Calculated properties

When the reaction Ru(hfac)2(CO)2* → Ru(hfac)2(CO)* + CO* on Ru(0001) (hfac: hexafluoroacetylacetonate) is calculated with harmonic transition-state theory on r²SCAN+rVV10//rev-vdW-DF2 (remark: the same calculation in rev-vdW-DF2 missed its lab check on barriers), the log10 k_fwd (s⁻¹) at 200 °C is 7.6, the log10 k_fwd (s⁻¹) at 300 °C is 8.6, the log10 k_fwd (s⁻¹) at 400 °C is 9.3, the log10 of the reverse reaction rate per site in s⁻¹ at unit coverages and 300 °C is -7.7 and the log10 γ at 300 °C, γ = reaction probability per gas-surface collision is 0.0. We ran harmonic transition-state theory on RPBE//rev-vdW-DF2 on the conversion of adsorbed MoO(OH)Cl2 and adsorbed hydrogen into adsorbed MoOCl2 and adsorbed H2O on Mo(321) (remark: only an estimate, as no saddle converged; further bonds break past the saddle) and found that its 200 °C forward rate constant per site at unit coverages, log10(k/s⁻¹) is -6.0, its 300 °C forward rate constant per site at unit coverages, log10(k/s⁻¹) is -2.4, its 400 °C forward rate constant per site at unit coverages, log10(k/s⁻¹) is 0.1 and its log10 of the reverse reaction rate per site in s⁻¹ at unit coverages and 300 °C is 7.7.